Simulation summary

* monoclinic Cd3Sn2ZnO6 [C2]: vdW-DF2 average electron effective mass 1.20 m_e
* WCo [P4/mmm]: GGA-PBEsol in-plane ρλ product 7.185 10⁻¹⁶ Ω m², c-axis resistivity–mean free path product 8.878 10⁻¹⁶ Ω m²
* orthorhombic MgRhPtAu [Pmmm]: PET-MAD-S 1.6 (machine-learned potential) K0 161 GPa
* Mg3VO4 [P2/c], -1.2% biaxial strain in the (100) plane: HSE06 calculated bandgap energy 3.46 eV
* rhombohedral La2NiZn [R3m]: MACE-MPA-0 (machine-learned potential) (remark: doubtful: it relaxed to a cell whose proportions differ from the given one's by over 8%) E_form -0.25 eV/atom
* tetragonal Y2NiZn [P4/mmm]: GGA-PBEsol (remark: without LO-TO splitting) highest-frequency Γ mode without LO–TO splitting 178 cm^-1
* orthorhombic Eu2Pd4AsP3 [Amm2]: r²SCAN cell volume per atom 17.7 Å^3/atom
* rhombohedral CTe2 [R-3c]: rev-vdW-DF2 cell volume per atom 34.2 Å^3/atom
* 1T-TaS2, uniaxially strained by +2.4% along [11-20]: r²SCAN electronic density of states near the Fermi level (within about 0.2 eV) 0.528 states/eV per atom, average band velocity magnitude at EF 5.186 10⁵ m/s
* rhombohedral Mg4SeTe3 [R3m]: r²SCAN lowest ω_opt(Γ) (< 0 if imaginary) 32.69 cm^-1
* Pb2HgSn3Se6 [C2/m], -2% uniaxial strain along [010]: r²SCAN longest Sn–neighbour distance in the first coordination sphere 3.482 angstrom, mean transverse strain ε_trans 0.592 %
* tetragonal Y4Fe4BC3 [I4mm]: PBEsol+DMFT calculated bandgap energy 0.00 eV